| Compound | System | Method | Remark | Si-Si distance in the transition state (breaking bond) [Å] | Magnitude of the transition state's imaginary frequency (rigid slab) [cm-1] | Net Bader charge on the adsorbate in the transition state [e] | Zero-point correction to the forward barrier [eV] |
|---|---|---|---|---|---|---|---|
| Si2Cl6* → 2SiCl3* step on Si-terminated TaSi2(10-12) + 11.8 Si/nm² | surface cell area 1.53 nm² | rev-vdW-DF2 | - | 3.71 | 51 | -0.71 | -0.05 |
| the reaction Si3H8* → SiH3SiH2* + SiH3* on Ni-terminated δ-Ni2Si(100) (axes b < a < c) precovered with 5.7 CO per nm² | 1.05 nm² cell | rev-vdW-DF2 | the barrier may be too high, as the path starts above the reactants' lowest state | 3.73 | 84 | 0.20 | 0.02 |
| the reaction Si2H6* → 2 SiH3* on Ni/Si-terminated NiSi(111) precovered with 1.9 dmap per nm² | 1.54 nm² cell, dmap: 1-dimethylamino-2-propoxide | rev-vdW-DF2 | the layer has a lower arrangement that the search missed | 2.70 | 154 | -0.11 | -0.04 |
| the reaction Si2H6* → 2 SiH3* on Mo(321) precovered with 10.8 F per nm² | 1.11 nm² cell | rev-vdW-DF2 | the layer rearranges into a higher form than its reference, and a lower one may exist; the barrier may be too low, as DFT didn't follow the whole path | 3.10 | 81 | -0.41 | -0.01 |
| Si3H8* → SiH3SiH2* + SiH3* step on Si-terminated Mo3Si(110) already holding 3.7 N(CH3)2* per nm² | surface cell area 1.35 nm² | rev-vdW-DF2 | the layer rearranges into a higher form than its reference, and a lower one may exist; the search may have missed a lower arrangement of the layer | 3.40 | 33 | -0.52 | 0.00 |